DFT results

monoclinic Cu2IrO3 (C2/m) was studied in DFT-r2SCAN, where its mean imaginary relative permittivity ε″ due to interband transitions in the 800–2500 nm range equals 6.8, its volume-normalized absorption cross-section of a small spherical particle in water, averaged over λ = 700–1350 nm equals 6.9 μm² per μm³ and its volume-normalized absorption cross-section of a small spherical particle in water, averaged over λ = 400–700 nm equals 7.7 μm² per μm³.
Within DFT-r2SCAN, PdAlO2 (R-3m) is found to have a mean imaginary relative permittivity ε″ due to interband transitions in the 800–2500 nm range of 3.9, a volume-normalized absorption cross-section of a small spherical particle in water, averaged over λ = 700–1350 nm of 11.9 μm² per μm³ and a volume-normalized absorption cross-section of a small spherical particle in water, averaged over λ = 400–700 nm of 30.8 μm² per μm³.
LiNiAl2 (Fm-3m) was studied in DFT-r2SCAN, where its mean imaginary relative permittivity ε″ due to interband transitions in the 800–2500 nm range equals 8.0, its volume-normalized absorption cross-section of a small spherical particle in water, averaged over λ = 700–1350 nm equals 14.4 μm² per μm³ and its volume-normalized absorption cross-section of a small spherical particle in water, averaged over λ = 400–700 nm equals 9.5 μm² per μm³.
L21 Ru2TiGe (wavelength: 633, thickness: 10) was studied in DFT-PBE, where its mean imaginary relative permittivity ε″ due to interband transitions in the 800–2500 nm range equals 9.7.
orthorhombic ordered Mg0.2Zn0.8Ag (C222_1) was studied in DFT-r2SCAN, where its mean imaginary relative permittivity ε″ due to interband transitions in the 800–2500 nm range equals 67.7, its volume-normalized absorption cross-section of a small spherical particle in water, averaged over λ = 700–1350 nm equals 2.7 μm² per μm³ and its volume-normalized absorption cross-section of a small spherical particle in water, averaged over λ = 400–700 nm equals 10.1 μm² per μm³.
orthorhombic Sc2Pt (Pnma) was studied in DFT-r2SCAN, where its mean imaginary relative permittivity ε″ due to interband transitions in the 800–2500 nm range equals 28.0, its volume-normalized absorption cross-section of a small spherical particle in water, averaged over λ = 700–1350 nm equals 6.4 μm² per μm³ and its volume-normalized absorption cross-section of a small spherical particle in water, averaged over λ = 400–700 nm equals 18.6 μm² per μm³.
tetragonal Nb5Te4 (I4/m) was studied in DFT-r2SCAN, where its mean imaginary relative permittivity ε″ due to interband transitions in the 800–2500 nm range equals 35.7, its volume-normalized absorption cross-section of a small spherical particle in water, averaged over λ = 700–1350 nm equals 6.5 μm² per μm³ and its volume-normalized absorption cross-section of a small spherical particle in water, averaged over λ = 400–700 nm equals 15.2 μm² per μm³.
Within DFT-r2SCAN, orthorhombic Na2BaPt (Cmcm) is found to have a mean imaginary relative permittivity ε″ due to interband transitions in the 800–2500 nm range of 18.8, a volume-normalized absorption cross-section of a small spherical particle in water, averaged over λ = 700–1350 nm of 11.0 μm² per μm³ and a volume-normalized absorption cross-section of a small spherical particle in water, averaged over λ = 400–700 nm of 39.1 μm² per μm³.
CaRhIn2 (Cmcm) was studied in DFT-r2SCAN, where its mean imaginary relative permittivity ε″ due to interband transitions in the 800–2500 nm range equals 29.0, its volume-normalized absorption cross-section of a small spherical particle in water, averaged over λ = 700–1350 nm equals 5.6 μm² per μm³ and its volume-normalized absorption cross-section of a small spherical particle in water, averaged over λ = 400–700 nm equals 22.0 μm² per μm³.
Within DFT-r2SCAN, cubic ordered LiMg0.5Cd0.5 (Fm-3m) is found to have a mean imaginary relative permittivity ε″ due to interband transitions in the 800–2500 nm range of 14.0, a volume-normalized absorption cross-section of a small spherical particle in water, averaged over λ = 700–1350 nm of 3.7 μm² per μm³ and a volume-normalized absorption cross-section of a small spherical particle in water, averaged over λ = 400–700 nm of 15.5 μm² per μm³.
Within DFT-r2SCAN, orthorhombic Zr2Se (Pnnm) is found to have a mean imaginary relative permittivity ε″ due to interband transitions in the 800–2500 nm range of 35.4, a volume-normalized absorption cross-section of a small spherical particle in water, averaged over λ = 700–1350 nm of 4.9 μm² per μm³ and a volume-normalized absorption cross-section of a small spherical particle in water, averaged over λ = 400–700 nm of 14.7 μm² per μm³.
rhombohedral ZnAl (R-3m) was studied in DFT-r2SCAN, where its mean imaginary relative permittivity ε″ due to interband transitions in the 800–2500 nm range equals 57.2, its volume-normalized absorption cross-section of a small spherical particle in water, averaged over λ = 700–1350 nm equals 1.3 μm² per μm³ and its volume-normalized absorption cross-section of a small spherical particle in water, averaged over λ = 400–700 nm equals 3.7 μm² per μm³.